Calculations on a neutral Te interstitial in Mo3S4SeTe in Cm (27-atom cell, from the pure elements) with PET-OMat-S+D3(BJ) (machine-learned potential) yield a defect formation enthalpy ΔH_f of 4.62 eV.